When Al1 Cr1 O8 Pt2 [Immm] (300 K) is calculated with r²SCAN, the frequency below which phonons contribute 50% of κL in 100 nm grains is 138 cm⁻¹ and the frequency below which phonons contribute 90% of κL in 100 nm grains is 264 cm⁻¹. When F6 Fe1 Rh1 [R-3] (600 K) is calculated with r2SCAN+U, the frequency below which phonons contribute 50% of κL in 100 nm grains is 83 cm⁻¹ and the frequency below which phonons contribute 90% of κL in 100 nm grains is 218 cm⁻¹. When Au1 Ba1 F6 [P-1] (300 K) is calculated with r²SCAN, the frequency below which phonons contribute 50% of κL in 100 nm grains is 54 cm⁻¹ and the frequency below which phonons contribute 90% of κL in 100 nm grains is 203 cm⁻¹. We ran r2SCAN+rVV10 on P2 Se6 Sn1 [R3] (300 K) and found that its frequency below which phonons contribute 50% of κL in 100 nm grains is 37 cm⁻¹ and its frequency below which phonons contribute 90% of κL in 100 nm grains is 104 cm⁻¹. We ran r2SCAN+rVV10 on Bi1 Sb3 Te6 [R3m] (300 K) and found that its frequency below which phonons contribute 50% of κL in 100 nm grains is 33 cm⁻¹ and its frequency below which phonons contribute 90% of κL in 100 nm grains is 106 cm⁻¹. We ran r²SCAN on Ca2 N3 W1 [P-1] (300 K) and found that its frequency below which phonons contribute 50% of κL in 100 nm grains is 67 cm⁻¹ and its frequency below which phonons contribute 90% of κL in 100 nm grains is 257 cm⁻¹. When Mg1 Ni4 O8 [R-3m] (600 K) is calculated with r2SCAN+U, the frequency below which phonons contribute 50% of κL in 100 nm grains is 125 cm⁻¹ and the frequency below which phonons contribute 90% of κL in 100 nm grains is 344 cm⁻¹. When Bi1 In3 Na4 S8 [R-3m] (300 K) is calculated with r²SCAN, the frequency below which phonons contribute 50% of κL in 100 nm grains is 51 cm⁻¹ and the frequency below which phonons contribute 90% of κL in 100 nm grains is 168 cm⁻¹. We ran r²SCAN on pyrochlore calcium pyroantimonate (600 K) and found that its frequency below which phonons contribute 50% of κL in 100 nm grains is 98 cm⁻¹ and its frequency below which phonons contribute 90% of κL in 100 nm grains is 307 cm⁻¹. When BiCrGeO6 [P42nm] (at 300 K) is calculated with r2SCAN+U, the frequency below which phonons contribute 50% of κL in 100 nm grains is 100 cm⁻¹ and the frequency below which phonons contribute 90% of κL in 100 nm grains is 241 cm⁻¹. We ran r²SCAN on ordered BeTe0.75Se0.25 [P-4m2] (300 K) and found that its frequency below which phonons contribute 50% of κL in 100 nm grains is 93 cm⁻¹ and its frequency below which phonons contribute 90% of κL in 100 nm grains is 141 cm⁻¹. We ran r²SCAN on Be5 Pt1 [F-43m] (300 K) and found that its frequency below which phonons contribute 50% of κL in 100 nm grains is 122 cm⁻¹ and its frequency below which phonons contribute 90% of κL in 100 nm grains is 510 cm⁻¹. We ran r2SCAN+rVV10 on Cu2 Mg1 Si1 Te4 [I-42m] (600 K) and found that its frequency below which phonons contribute 50% of κL in 100 nm grains is 39 cm⁻¹ and its frequency below which phonons contribute 90% of κL in 100 nm grains is 91 cm⁻¹. When Bi1 Hf2 In1 Ni2 [I-42d] (300 K) is calculated with r²SCAN, the frequency below which phonons contribute 50% of κL in 100 nm grains is 77 cm⁻¹ and the frequency below which phonons contribute 90% of κL in 100 nm grains is 124 cm⁻¹. When Sr6CoRu2O12 [C2/m] (at 300 K) is calculated with r2SCAN+U, the frequency below which phonons contribute 50% of κL in 100 nm grains is 69 cm⁻¹ and the frequency below which phonons contribute 90% of κL in 100 nm grains is 341 cm⁻¹. We ran r²SCAN on LiBiF4 [I41/a] (at 300 K) and found that its frequency below which phonons contribute 50% of κL in 100 nm grains is 43 cm⁻¹ and its frequency below which phonons contribute 90% of κL in 100 nm grains is 258 cm⁻¹.